1. loss of one H atom from adsorbed CH2C(O)CHC(CH)O to the Rh(100) surface, leaving CH2C(O)CHC(C)O* and H*: rev-vdW-DF2 stretched C-H bond length in the TS geometry (bond breaking) 1.42 Å, ν‡ (magnitude of the imaginary frequency, fixed slab) 385 cm^-1, net Bader charge of the adsorbate at the transition state -0.90 e, ZPE(TS) − ZPE(reactant state) -0.14 eV
2. Pt(acac)2(ad) + O(ad) → Pt(CH3C(O)CHC(CH2)O)(acac)(ad) + OH(ad) on the (111) face of platinum, acac: acetylacetonate: rev-vdW-DF2 (remark: the barrier may be too low, as DFT didn't follow the whole path) stretched C-H bond length in the TS geometry (bond breaking) 1.57 Å, H–O distance in the transition state, forming bond 1.09 Å, ν‡ (magnitude of the imaginary frequency, fixed slab) 258 cm^-1, net Bader charge of the adsorbate at the transition state -0.15 e, ZPE(TS) − ZPE(reactant state) -0.12 eV
3. Mo(acac)3* → Mo(CH3C(O)CC(CH3)O)(acac)2* + H* step on molybdenum (110) bearing 6.8 adsorbed NH per nm², 1.75 nm² cell, acac: acetylacetonate: rev-vdW-DF2 stretched C-H bond length in the TS geometry (bond breaking) 1.28 Å, ν‡ (magnitude of the imaginary frequency, fixed slab) 106 cm^-1, net Bader charge of the adsorbate at the transition state -2.86 e, ZPE(TS) − ZPE(reactant state) -0.12 eV
4. CH3CH2C* → CH3CHC* + H* step on a θ-CuAl2(101) slab with mixed Al/Cu termination: rev-vdW-DF2 stretched C-H bond length in the TS geometry (bond breaking) 1.52 Å, ν‡ (magnitude of the imaginary frequency, fixed slab) 1032 cm^-1, net Bader charge of the adsorbate at the transition state -1.74 e, ZPE(TS) − ZPE(reactant state) -0.16 eV
5. reaction Ru(CH2CHCHCH2)(PhEt)* + O* → Ru(cyclo[C(CHCH3)CHCHCHCHCH])(CH2CHCHCH2)* + OH* on Ru(0001) precovered with 5.0 O per nm², 1.59 nm² cell, PhEt: ethylbenzene: rev-vdW-DF2 stretched C-H bond length in the TS geometry (bond breaking) 1.47 Å, H–O distance in the transition state, forming bond 1.13 Å, ν‡ (magnitude of the imaginary frequency, fixed slab) 765 cm^-1, net Bader charge of the adsorbate at the transition state -0.73 e, ZPE(TS) − ZPE(reactant state) -0.12 eV
6. the reaction Ir(acac)3* → Ir(CH3C(O)CC(CH3)O)(acac)2* + H* on Ir(211) precovered with 5.5 CH3 per nm², 1.82 nm² cell, acac: acetylacetonate: rev-vdW-DF2 stretched C-H bond length in the TS geometry (bond breaking) 1.63 Å, ν‡ (magnitude of the imaginary frequency, fixed slab) 920 cm^-1, net Bader charge of the adsorbate at the transition state -0.19 e, ZPE(TS) − ZPE(reactant state) -0.20 eV